Simulation summary

We ran r2SCAN on TiMnSi (P-62m) and found that its formation enthalpy is -0.67 eV atom⁻¹. We ran HSE06 on Na18MnV5Cl36 (P2) and found that its formation enthalpy is -1.80 eV atom⁻¹. We ran r2SCAN on tetragonal Th₂LaBaSb₃Te (P4/mmm, No. 123) and found that its formation enthalpy is -1.36 eV atom⁻¹. When orthorhombic RhCrO₃ (Pna2₁, No. 33) is calculated with HSE06, the formation enthalpy is -1.58 eV atom⁻¹. When triclinic Sn₇Ge₁₅IrO₄₈As (P1, No. 1) is calculated with r2SCAN, the formation enthalpy is -1.68 eV atom⁻¹. When trigonal Zr₂CSb₂ (P3̄m1, No. 164) is calculated with r2SCAN, the formation enthalpy is -0.68 eV atom⁻¹. We ran r2SCAN on hexagonal Zr₃Hf₂Si₃ (P6₃/mcm, No. 193) and found that its formation enthalpy is -0.84 eV atom⁻¹. We ran r2SCAN on monoclinic Hf₄Y₂BaTe₁₂ (C2/m, No. 12) and found that its formation enthalpy is -1.28 eV atom⁻¹.